DFT results

densified non-crystalline SiO₂, reaction Si-O + NH3 → Si-NH2 + H-O of one molecule with one Si-O bond, a single 1.63 Å bond, picked for its low product energy, between the attacked Si (bound to 4 O) and the leaving O (bound to 2 Si, bond angle 138°) by transition-state theory on r2SCAN+rVV10 (remark: not checked against measurements; the glass is a bond-switching model; other bonds change too; includes the molecule's move from another atom, where it may react more easily; no tunnelling or back reaction) -> base-10 logarithm of the ZPE-inclusive rate prefactor in s⁻¹ at 25 °C 13.6, log10(k/s⁻¹) at 400 °C, with the molecule already next to the bond 7.0, base-10 logarithm of the ZPE-inclusive rate prefactor in s⁻¹ at 400 °C 13.2, log10(k/s⁻¹) at 900 °C, with the molecule already next to the bond 9.5, base-10 logarithm of the ZPE-inclusive rate prefactor in s⁻¹ at 900 °C 13.1
F⁻-promoted Si–O bond hydrolysis of the SiO₂ cluster model SiF₃-OSi(OH)₃ in water, 3 additional explicit water molecules, 1 M etchant, associative pathway, not the lowest path found by PBE0-D3(BJ)/SMD//B3LYP-D4 (remark: this method missed its lab check; the vibrations don't confirm a saddle) -> free energy of activation ΔG_act (25 °C, max. rise from reactants or any prior minimum) 48.9 kJ mol⁻¹
monoclinic HfO2 in P21/c, Pd on Hf's site, charge -3, spin 1/2, about C1 symmetry, nucleus: Hf with 7 O at 2.05 to 2.32 Å, 2.91 Å from the atom with the most spin by DD-PBE0 on HSE06 geometries (remark: hardly checked against measurements for such a metal; the isotropic part lacks core polarization) -> A_iso(¹⁷⁷Hf) -4.12 MHz, ¹⁷⁷Hf anisotropic hyperfine parameter b (A∥ = a + 2b) 0.23 MHz
acid hydrolysis of the Si–Si bond in the silicon cluster model Si(SiH₃)₂F-SiH₃ by H₃O⁺ in aqueous solution, 3 additional explicit water molecules, 1 M etchant, associative mechanism by B3LYP-D4/C-PCM (remark: this method missed its lab check; probably too high, as the hydronium must stay beside the bond) -> rise in G at 25 °C evaluated between the same two points as the ωB97M-V barrier 183.8 kJ mol⁻¹
IrO₂ in P4₂/mnm, interstitial Cl atom (Clᵢ), energetically most favorable site, gaseous Cl₂ as the Cl reservoir by PBEsol on rescaled r2SCAN geometries (remark: not checked against measurements) -> dissolution energy neglecting zero-point vibrations 6.02 eV, energy of solution corrected for zero-point vibrations using r2SCAN frequencies 6.07 eV
amorphous indium zinc oxide with an atomic In:Zn ratio of 1:3, In atom (bonded to 5 O; 2.69 Å from the defect) (the higher in shift of 2 such) at interstitial H (charge +1; as a hydroxyl; nearest metals Zn at 2.4 Å, Zn at 2.5 Å, In at 2.6 Å, In at 2.7 Å and In at 2.7 Å) by r²SCAN (remark: not checked against measurements; a learned potential made the glass; without the cell's charged background, about 0.2 eV higher per unit of positive charge; with the core hole its sign may differ) -> initial-state In 1s core-level shift (CLS) from the mean In binding energy in the defect-free film 0.23 eV, initial-state contribution to the In 1s binding energy shift, referenced to the same atom with no defect present 0.17 eV
isolated slab with 6 metal-atom layers built from bulk P21/c ZrO₂ in the (1̄11) orientation, 2 H₂O adsorbed per face, 1 Sr for Zr and 1 O vacancy per 44 Å² cell, dopants in the middle layers by r2SCAN on r2SCAN+rVV10 geometries (remark: not checked against measurements) -> solution energy E_sol referenced to NaCl-type SrO and monoclinic ZrO₂ 1.464 eV per Sr
Mg-doped monoclinic HfO₂ (P21/c) with 3.12% of cation sites doped, charge-compensating O vacancies on 1.56% of O sites and uncompensated O vacancies on a further 3.12%, fully relaxed Hf₃₁MgO₆₁ supercell, one special quasi-random structure by HSE (remark: not checked against measurements) -> computed band gap E_g (counting any defect levels) 1.8 eV
alpha-GaN, defect pair of B substituting for Ga and a Ga interstitial (B_Ga–Gaᵢ), q = 0, point group Cs by r²SCAN -> boron–nitrogen bond distance in the defect center 1.317 angstrom, total spin magnetic moment 1 μ_B
layered hexagonal (held flat) GaN with Mg on 16.7% of the cation sites and Hf on 16.7% of the cation sites, clamped to the wurtzite phase's (0001) plane at -2% biaxial strain, one quasi-random Ga32Mg8Hf8N48 cell by r2SCAN+rVV10 -> Bader charge of Ga (average) 1.67 e, Bader charge of Mg (average) 1.70 e, Bader charge of Hf (average) 2.33 e, Bader charge of N (average) -1.78 e
amorphous InGaZnO₄ with 6.9 OH/nm², band of the In-O stretch of OH bonded to Ga and In (mixed with the Ga-O stretch of OH bonded to Ga and In; one mode per cell) at the reacting site before the step O-H* + O-AlMe2* → (O)2AlMe* + CH4 (earlier: AlMe3 monomer binds at O-H and loses Me as CH4), 1.2 nm² surface cell by r2SCAN+rVV10 (remark: one small patch, and a learned potential made the glass) -> mean length of the bonds involved in the stretch 2.101 angstrom
alpha-Ge, divacancy (V_Ge–V_Ge), spin state with total moment 1 μB for defect charge -1 and 2 μB for defect charge -2 by HSE (remark: the spin is unsure; a lower electronic state was found; less sure for a partly filled level; depends on the cell's size; such values missed their lab check) -> FWHM at 0 K of the luminescence from electron capture by a centre of charge -1 0.04 eV, luminescence band width at 0 K for capture of a hole by the defect with charge -2 0.03 eV
4H-SiC, defect pair of Ti substituting for Si and a C interstitial (Ti_Si–Cᵢ), 4H polytype, charge -1, Cs symmetry, local vibrational mode: the highest of 3, an asymmetric C-C-Si stretch by PBEsol at r2SCAN's lattice -> harmonic frequency 1445 cm^-1
TS1 structure for attack of HF on Ti(OH)₃-OTi(OH)₃ (a molecular model of TiO₂) leading to Ti–O cleavage in water, 1 further explicit water, etchant at 1 mol/L, a path on which the metal first binds the new group; at this point: Ti-F forms and H transfer by ωB97M-V/SMD//B3LYP-D4 -> Wiberg bond order between the central Ti and the leaving O 0.83, IAO charge on the central Ti atom 1.52 e, q_IAO(leaving O) -0.71 e, bond order (Wiberg) of the nascent Ti–F bond 0.07
Os in P6₃/mmc, substitutional Hf impurity (Hf_Os) by RPBE on r2SCAN geometries (remark: not checked against measurements) -> E_sol(Hf) vs. bulk Hf -0.28 eV
non-crystalline GeSe, reaction Ge-Se + HCl → Ge-Cl + H-Se of one molecule with one Ge-Se bond, attack on Ge bonded to 1 Se and 3 Ge, at one 2.41 Å bond chosen for a low-energy TS, the leaving Se linking 2 Ge at 113° by transition-state theory on r2SCAN+rVV10 (remark: not checked against measurements; a learned potential made the glass; the attacked bond doesn't fully break; no tunnelling or back reaction) -> base-10 logarithm of the ZPE-inclusive rate prefactor in s⁻¹ at 900 °C 12.6
(110) NiF₂, reaction NiBr* + F* + HBr(g) → NiBr2* + HF(g) at a top Ni atom (originally bonded to 5 F), 1.20 nm² supercell by rev-vdW-DF2//r2SCAN+rVV10 (remark: not checked against measurements; a state may be metastable; its electronic state is in doubt) -> reaction energy of ligand uptake -0.64 eV
2H-MoS₂ (space group P63/mmc) with Ge replacing 2.08% of the S atoms (7.7×10²⁰ cm⁻³), layered crystal in bulk form, neutral dopant superlattice, r2SCAN+rVV10 cell parameters of the undoped host, SOC excluded by LAK on r2SCAN+rVV10 geometries (remark: not checked against measurements; one dopant per cell can't show mixed charge states) -> free-carrier-to-dopant ratio n_free/N_dop (carriers in host bands) 0.00
an O vacancy in amorphous Ga-Sn-Zn oxide (Ga:Sn:Zn = 1:2:4) by HSE06 (relaxed in HSE06) (remark: a learned potential made the glass; probably too shallow; leaves out levels buried in the valence band; some of its traps are shallow in r2SCAN, and may ionise in a larger cell) -> std. dev. over sites of the occupied defect KS level, charge 0 0.31 eV
the reaction RhCl(PF3)2* → Rh(PF3)2* + Cl* on Rh(211) precovered with 5.6 Al per nm², 1.78 nm² cell by harmonic transition-state theory on optB88-vdW//rev-vdW-DF2 (remark: the same calculation in rev-vdW-DF2 missed its lab check on clean surfaces' barriers; an adsorbed state may be short-lived; it may split as it lands; may be too fast, as any rise to the separated fragments isn't counted) -> log10 k_f(200 °C) in s⁻¹ 12.2, log10 k_f(300 °C) in s⁻¹ 12.2, log10 k_f(400 °C) in s⁻¹ 12.2
HfZrO4 in Pc, Cr on Hf's site, polar orthorhombic phase, Hf and Zr in alternate (001) planes, charge +1, spin 1/2, about C1 symmetry, nucleus: Hf with 7 O at 2.09 to 2.26 Å, 3.55 Å from the atom with the most spin by HSE (remark: hardly checked against measurements for such a metal; may be spin-contaminated; the isotropic part lacks core polarization) -> principal component of A(¹⁷⁷Hf) with the smallest absolute value 2.95 MHz, intermediate-magnitude principal value of the ¹⁷⁷Hf hyperfine tensor 3.15 MHz, ¹⁷⁷Hf HFC principal value A_ii (greatest in magnitude) 4.52 MHz
diamond (111) capped by a monolayer of H, one on each top C, C atom (in C2H5Zn; bonded to 2 H, C and Zn) of the adsorbed product of the step C-H* + ZnEt2 → C-ZnEt* + C2H6, adsorbate coverage of 1.14 per nm² by PBEsol ΔSCF on r2SCAN+rVV10 geometries (remark: not checked against measurements; the product may have lower forms) -> core-level binding-energy shift of C 1s with respect to C bonded to 2 H, C and Zn in ZnEt2 vapor -1.58 eV
Al in Fm3̄m, Co_Al + N_i defect complex, supercell with 108 lattice sites by RPBE on rescaled r2SCAN geometries (remark: not checked against measurements; may not be converged with the k-mesh; only an order of magnitude, with no vibrational entropy) -> log10 of the equilibrium association constant K = [XY]/([X][Y]) in dilute solution at 100 °C (pair and free-solute concentrations per host atom) 1.2, log10 of the equilibrium association constant K = [XY]/([X][Y]) in dilute solution at 400 °C (pair and free-solute concentrations per host atom) 1.1
W₂C in P3̄1m, migration of the Cl interstitial by r2SCAN+rVV10 on rescaled r2SCAN geometries (remark: not checked against measurements; the barrier for three-dimensional diffusion is at rougher settings; reaching this path from the most stable site may cost more) -> migration barrier for 3D diffusion without ZPE correction 2.27 eV, 3D diffusion barrier with r2SCAN zero-point correction 2.26 eV